DFT results

## polar orthorhombic (Pca21) HfO2 with La on 6.25% of the cation sites and compensating vacancies on 1.56% of the O sites, (001) film, -1% biaxial strain, Hf30La2O63 SQS cell, homogeneous polarization switching with polar and spacer layers interchanged
DFT (r2SCAN) results
remark: not checked against measurements
barrier height for polarization switching: 76.6 meV per formula unit
energy difference between the reversed and initial states at fixed dopant positions: 35.3 meV per formula unit
half of the polarisation reversal 2P_s along the c-axis: 49.8 μC/cm2

## amorphous In-Zn-O with In:Zn = 5:1, In atom (bonded to 6 O; 3.71 Å from the defect) at interstitial H (charge -1; as a hydroxyl; nearest metals Zn at 2.5 Å, In at 2.7 Å, In at 2.9 Å, In at 2.9 Å and In at 3.1 Å)
DFT (r2SCAN) results
remark: such values missed their lab check, which had only other elements; a learned potential made the glass; it may ionize in a larger cell; metals trap two of the electrons, and in HSE06 such forms are almost never as stable as charge +1; includes a lasting rearrangement of the glass
indium-115 quadrupolar coupling C_Q: 230 MHz
electric field gradient asymmetry parameter: 0.27